Compound	Space group	Theory	Remark	Mixing energy relative to YGa3N4 and YGa3As4 in the Pmm2 structure [meV per atom]
orthorhombic Ga6Y2As7N	Amm2	PET-MAD-S 1.6 (machine-learned potential)	doubtful: the cell and its end members may not have kept one structure	101.7